First-principles data

an isolated pair of neutral Ca and In atoms, lowest electronic state found; scalar-relativistic r²SCAN; energy of the next electron configuration found above the lowest (1.6 Å apart) 0.14 eV; energy of the next electron configuration found above the lowest (1.8 Å apart) 0.38 eV; energy of the next electron configuration found above the lowest (2 Å apart) 0.69 eV; energy of the next electron configuration found above the lowest (2.4 Å apart) 0.66 eV; energy of the next electron configuration found above the lowest (2.6 Å apart) 0.29 eV; energy of the next electron configuration found above the lowest (2.8 Å apart) 0.01 eV
gaseous GaCl2(NH3)⁺, singlet, cation of: amminedichlorogallium; ωB97X-D3(BJ); zero-point energy 1.149 eV; highest harmonic wavenumber 3539 cm-1
Cu in Fm-3m; RPBE (remark: not checked against measurements); product ρλ of resistivity and mean free path (constant mean free path) 6.92 ×10⁻¹⁶ Ω m²
reaction NbCp(CO)3* → NbCp(CO)2* + CO* on Si-terminated NbSi2(10-12); harmonic transition-state theory on rev-vdW-DF2 (remark: this method missed its lab check on barriers; the barrier may be too low, as DFT didn't follow the whole path; the barrier may be far too high, as the path may not begin at the reactant's lowest pose; an earlier saddle may be higher); log10 of the backward rate constant in s⁻¹ (300 °C, per site at unit coverages) 4.4
H-terminated Si(001)-(2×1) except at the reaction site, reaction Cl* + H* → HCl(g) (recombinative desorption) at neighbouring atoms of two dimers in one row (Ge-Cl and Ge-H), 2.36 nm² surface cell; r²SCAN+rVV10 (remark: not checked against measurements); reaction energy (to the separated products) 2.39 eV
In-Ga-Zn oxide (amorphous, 10:1:1 metal atomic ratio), Ga atom (neighbours O at 1.79, 1.84 and 1.85 Å; H at 1.63 Å; nearest metal In at 3.11 Å; 1.63 Å from the defect) at an O vacancy holding one H (charge +1; as H on metal; the missing O was bonded to 2 In and 1 Ga; nearest metals Ga at 2.0 Å, In at 2.4 Å, In at 2.7 Å, In at 3.1 Å and In at 3.3 Å); r2SCAN (remark: such values missed their lab check; a learned potential made the glass; the sign means little, as η is near 1); quadrupole coupling C_Q of ⁷¹Ga 8.6 MHz; field-gradient asymmetry η 0.92
α-cristobalite SiO2(101) with 4.9 single silanols per nm², N atom (in a molecule with no bond to the surface; bonded to H, C and N; donating an H bond to O) of intact adsorbed 1,2,4-triazole, coverage 0.61 per nm²; PBEsol ΔSCF on r²SCAN+rVV10 geometries (remark: its lab check passed, but had no case like this); core-level N 1s binding energy (from the vacuum level of the adsorbate-free surface, calibrated to one measured line) 407.59 eV
the reaction SiH2Cl2* → SiH2Cl* + Cl* on Si-terminated C54-TiSi2(111) precovered with 3.7 N(CH3)2 per nm², 1.36 nm² cell; harmonic transition-state theory on rev-vdW-DF2 (remark: this method missed its lab check on clean surfaces' barriers; an adsorbed state may be short-lived; it may split as it lands; the layer rearranges into a higher form than its reference, and a lower one may exist); log10 of the forward rate constant in s⁻¹ (200 °C) 1.2; log10 of the forward rate constant in s⁻¹ (300 °C) 3.0; log10 of the forward rate constant in s⁻¹ (400 °C) 4.2
amorphous In2O3, O atom (bonded to 3 In; 3.89 Å from the defect) at an O vacancy holding two H (charge +2; as one H on metal and a hydroxyl; the missing O was bonded to 4 In; nearest metals In at 2.1 Å, In at 2.5 Å, In at 2.8 Å, In at 2.9 Å and In at 3.5 Å); r2SCAN (remark: such values missed their lab check; a learned potential made the glass); quadrupole coupling C_Q of ¹⁷O 4.12 MHz; field-gradient asymmetry η 0.77
clean, flat face-centered cubic Ir(111) surface, p(1×1) cell; r²SCAN + Boltzmann transport (remark: this method missed its lab check); diffuseness 1 - p of electron scattering (share of drift momentum lost, 0 if specular) 0.509; added resistivity times thickness per surface of a thick film 2.98 μΩ cm nm; diffuseness 1 - p of electron scattering (share of drift momentum lost, 0 if specular) (before relaxation) 0.506; added resistivity times thickness per surface of a thick film (if it were fully diffuse) 5.86 μΩ cm nm
Σ43 (335)[1-10] symmetric tilt grain boundary in diamond-cubic Si; PBEsol (remark: not checked against measurements; the cut leaves faces that lie above the crystal's plain ones; may depend on the cell's size); work of separation 2.70 J/m²
m-hafnium oxide, H in an interstitial position paired with N in an interstitial position (H(i)–N(i)), spin-polarized, total moment 1 μB at charge state +1 and 0 μB at charge state 0, not the lowest-energy structure but a metastable one at charge state 0; DD-r²SCAN (remark: one charge is never the lowest (negative U); such values missed their lab check); relaxation energy (charge +1, from the geometry of charge 0) 1.47 eV; Huang Rhys factor (charge +1, from the geometry of charge 0) 38; effective phonon energy (charge +1, along the +1/0 configuration coordinate) 35 meV; relaxation energy (charge 0, from the geometry of charge +1) 1.57 eV; Huang Rhys factor (charge 0, from the geometry of charge +1) 39; effective phonon energy (charge 0, along the +1/0 configuration coordinate) 37 meV
Ta3N5 (tantalum(V) nitride) in Cmcm, Fe on the Ta site (Fe(Ta)), Wyckoff 4c, CN = 6 (N), d_avg = 2.08 Å; DD-RSH-CAM (remark: a charge may not be stable; this method missed its lab check); highest stable charge 4 e
decomposition of chemisorbed or physisorbed SiFI to surface-bound SiI and F on Ni/Si-terminated NiSi(111); harmonic transition-state theory on r²SCAN+rVV10//rev-vdW-DF2 (remark: the same calculation in rev-vdW-DF2 missed its lab check on barriers; the surface itself rearranges; an adsorbate has partly split); log10 of the forward rate constant in s⁻¹ (200 °C) 0.7; log10 of the forward rate constant in s⁻¹ (300 °C) 2.7; log10 of the forward rate constant in s⁻¹ (400 °C) 4.2
wurtzite-structure AlN containing 16.7 at.% zinc and 16.7 at.% silicon relative to total cations, (0001) film, -2% epitaxial strain, one Al32Zn8Si8N48 SQS supercell; r²SCAN+rVV10; mean Bader charge of Al 2.50 e; mean Bader charge of Zn 1.11 e; mean Bader charge of Si 3.16 e; mean Bader charge of N -2.38 e
gas-phase ion-pair formation e⁻ + SnMe(SiH3) → SnMe⁺ + SiH3⁻ + e⁻; B2GP-PLYP-D3(BJ)//ωB97X-D3(BJ) (remark: not checked against measurements); thermochemical threshold energy at 0 K 7.68 eV
Ca2MgPd2 in Immm; RPBE + Boltzmann transport (remark: the same calculation in r2SCAN missed its lab check); phonon-limited resistivity at 673 K (along a) 13.2 μΩ cm; phonon-limited resistivity at 673 K (along b) 15.1 μΩ cm; phonon-limited resistivity at 673 K (along c) 19.1 μΩ cm; phonon-limited resistivity at 673 K (averaged over directions) 15.4 μΩ cm
gaseous SnH2Et, name: ethyldihydridotin; binary-encounter-Bethe (BEB) theory on Hartree-Fock orbitals with an ωB97M-V threshold (remark: not checked against measurements); peak total electron-impact ionization cross section 10.7 Å²; electron energy at the peak of the ionization cross section 62 eV
otherwise H-covered Ge(001)-2×1, reaction Ge2H6(g) → Ge2H5* + H* (dissociative adsorption) at the two atoms of one dimer (bare Ge and bare Ge), 2.56 nm² cell; transition-state theory on RPBE//r²SCAN+rVV10 (remark: r2SCAN+rVV10 missed its lab check on barriers); log10 of the rate of crossing the barrier in s⁻¹ (from the gas at 1 Torr, per free site, 300 °C) -4.5; log10 of the rate of crossing the barrier in s⁻¹ (from the gas at 1 Torr, per free site, 400 °C) -3.6; log10 of the rate of crossing the barrier in s⁻¹ (from the gas at 1 Torr, per free site, 500 °C) -2.9
one germanium atom incorporated on the aluminum sublattice of Al3Sc at 2.5 Å below the Al/Sc-terminated (111) face; rev-vdW-DF2; height of Ge above the clean surface's top atoms -2.53 Å; displacement of Ge from the lattice site 0.04 Å; distance from Ge to the nearest Sc 2.75 Å; distance from Ge to the nearest Al 2.87 Å; Bader charge of Ge -1.26 e; largest displacement of a host atom 0.12 Å
4H-SiC in P63mc, In on C's site, 4H polytype, hexagonal (h) C site, charge +2, 3 unpaired electrons, no free-carrier scattering, averaged over directions; PBEsol (partly with r²SCAN force constants) + T-matrix and Boltzmann transport (remark: the same calculation in r2SCAN missed its lab check on dopants that give free carriers; the defect's scattering is probably a little low; leaves out scattering by the defect's spin or reorientation; from a small supercell, whose images affect the defect strongly); threshold defect concentration (lowering the lattice thermal conductivity at 300 K by 10%) 2.6e+18 cm⁻³; threshold defect concentration (lowering the lattice thermal conductivity at 300 K by 50%) 3.8e+19 cm⁻³
reaction FeCl(CO)4(g) + e⁻ → Fe(CO)4(g) + Cl⁻(g); B2GP-PLYP-D3(BJ)//ωB97X-D3(BJ) (remark: not checked against measurements; a ground state's spin is unsure; spin-contaminated); thermochemical threshold energy at 0 K -0.36 eV
clean W(110), isopropoxodimethylaluminium adsorbed on a full inhibitor layer of aniline (bound by aniline → C6H6N* + ½ H2; 2.0 per nm²), 1.48 nm² supercell; transition-state theory on optB88-vdW//r²SCAN+rVV10 (remark: not checked against measurements; with estimated vibrations); Arrhenius activation energy of molecular desorption (250 °C) 1.46 eV; log10 of the rate constant of molecular desorption in s⁻¹ (150 °C) 2.5; log10 of the rate constant of molecular desorption in s⁻¹ (250 °C) 5.8; log10 of the rate constant of molecular desorption in s⁻¹ (350 °C) 8.1
surface decomposition of CH3CH(CH3)NC(CH3)N* to CH3CH(CH3)NCCH3* + N* on the Al termination of θ-CuAl2(001); harmonic transition-state theory on rev-vdW-DF2 (remark: this method missed its lab check on barriers); log10 of the forward rate constant in s⁻¹ (200 °C) 2.7; log10 of the forward rate constant in s⁻¹ (300 °C) 4.4; log10 of the forward rate constant in s⁻¹ (400 °C) 5.5; log10 of the backward rate constant in s⁻¹ (300 °C, per site at unit coverages) 5.1
gaseous GeOCl2⁻, doublet, anion of: dichlorooxogermanium; ωB97X-D3(BJ); Ge-O distance 1.673 Å; Ge-Cl distance (center to ligand) 2.273 Å; Cl-Ge-Cl angle 99 degrees; Cl-Ge-O angle 114 degrees
gas-phase ion-pair formation e⁻ + CH2=C=O → CH2C⁺ + O⁻ + e⁻, parent molecule: ketene; ωB97M-V//ωB97X-D3(BJ) (remark: not checked against measurements); thermochemical threshold energy at 0 K 17.02 eV
InGaZnO4 (amorphous, quench rate = 3 K/ps), In atom (with a share of the trapped electrons; neighbours O at 2.06, 2.11, 2.14 and 2.25 Å; nearest metal Ga at 2.77 Å; 1.98 Å from the defect) at an O vacancy (charge 0; the missing O was bonded to 2 In, 1 Ga and 1 Zn; nearest metals Ga at 1.5 Å, Zn at 1.8 Å, In at 2.0 Å, In at 2.5 Å and Zn at 3.3 Å); r2SCAN (remark: not checked against measurements; a learned potential made the glass; with the core hole its sign may differ); initial-state In 1s binding-energy shift (relative to its element's mean in the defect-free film) 0.24 eV; initial-state In 1s binding-energy shift (relative to the same atom without the defect) 0.19 eV
surface reaction CH3CH2CHC_ads → CH3CHCHC_ads + H_ads on single-crystal Mo(110); harmonic transition-state theory on RPBE//rev-vdW-DF2; log10 of the forward rate constant in s⁻¹ (200 °C) 9.9; log10 of the forward rate constant in s⁻¹ (300 °C) 10.5; log10 of the forward rate constant in s⁻¹ (400 °C) 10.9; log10 of the backward rate constant in s⁻¹ (300 °C, per site at unit coverages) 7.5
the reaction O2* → 2 O* on N/Ti-terminated TiN(100); rev-vdW-DF2 (remark: not checked against measurements); reaction energy (each species adsorbed separately) -3.04 eV
oxygen vacancy in amorphous indium–gallium–zinc oxide (In:Ga:Zn atomic ratio 1:1:4), N = 156 atoms, sample 5; HSE06 + transition-state theory with r²SCAN prefactors (remark: a learned potential made the glass; not checked against measurements; corrected for the glass's own relaxation); activation energy of the defect's diffusivity (charge +2, 100 to 400 °C) 1.39 eV; log10 of the diffusivity's Arrhenius prefactor in cm²/s (charge +2, 100 to 400 °C) -1.3
gas-phase dissociative ionization e⁻ + HiPr-fmd → CH3CHNHCHNCH(CH3)2 + CH3⁺ + 2 e⁻, parent molecule: N,N'-diisopropylformamidine; PBE0-D3(BJ)//ωB97X-D3(BJ); thermochemical threshold energy at 0 K 13.31 eV
orthorhombic Pca2₁ ZrO2, (011) film, biaxial in-plane strain of -3%; LDA (remark: not checked against measurements); lattice constant a 5.057 Å; lattice constant b 5.034 Å; lattice constant c 5.024 Å